Calculated properties

At the DFT-r2SCAN level, YPtIn2 (space group Cmcm, orthorhombic) shows a distance between the nearest platinum and indium atoms of 2.75 Å and a distance between the nearest yttrium and platinum atoms of 3.01 Å.
At the DFT-r2SCAN level, Sc4SiSe2 (space group Cmcm, orthorhombic) shows a distance between the nearest scandium and selenium atoms of 2.60 Å and a distance between the nearest scandium and silicon atoms of 2.68 Å.
At the DFT-r2SCAN level, La7Hf (space group Fm-3m, cubic) shows a distance between the nearest lanthanum and hafnium atoms of 3.65 Å and a first-neighbor distance r(La–La) of 3.65 Å.
At the DFT-r2SCAN level, Zr3Fe7Co2 (space group R-3m) shows a distance between the nearest iron and cobalt atoms of 2.44 Å, a first-neighbor distance r(Fe–Fe) of 2.46 Å, a distance between the nearest zirconium and cobalt atoms of 2.85 Å and a distance between the nearest zirconium and iron atoms of 2.85 Å.
According to DFT-r2SCAN, RhPtCu (space group P3m1, trigonal) has a distance between the nearest rhodium and copper atoms of 2.62 Å, a first-neighbor distance r(Rh–Rh) of 2.65 Å and a distance between the nearest platinum and copper atoms of 2.66 Å.
According to r2SCAN+rVV10, RbLiAgBr3 (space group P2_1/m, monoclinic) has a distance between the nearest lithium and bromine atoms of 2.53 Å, a distance between the nearest silver and bromine atoms of 2.76 Å and a distance between the nearest rubidium and bromine atoms of 3.38 Å.
At the r2SCAN+rVV10 level, La4SiAs2 (space group I-42d, tetragonal) shows a distance between the nearest lanthanum and arsenic atoms of 3.03 Å and a distance between the nearest lanthanum and silicon atoms of 3.03 Å.
According to r2SCAN+rVV10, Na2AlBr5 (space group Cmcm, orthorhombic) has a distance between the nearest aluminum and bromine atoms of 2.40 Å and a distance between the nearest sodium and bromine atoms of 2.84 Å.
At the DFT-r2SCAN level, Ru2Ir (space group Cmcm, orthorhombic) shows a distance between the nearest ruthenium and iridium atoms of 2.65 Å.
At the DFT-r2SCAN level, Sc6CoBi2 (space group P-62m, hexagonal) shows a distance between the nearest scandium and cobalt atoms of 2.66 Å and a distance between the nearest scandium and bismuth atoms of 3.07 Å.
According to DFT-r2SCAN, Ti8CoAl2 (space group Immm, orthorhombic) has a distance between the nearest titanium and cobalt atoms of 2.34 Å, a distance between the nearest titanium and aluminum atoms of 2.79 Å and a first-neighbor distance r(Ti–Ti) of 2.80 Å.
At the r2SCAN+rVV10 level, Ca8Bi3Sb3 (space group C2, monoclinic) shows a distance between the nearest calcium and antimony atoms of 3.15 Å and a distance between the nearest calcium and bismuth atoms of 3.20 Å.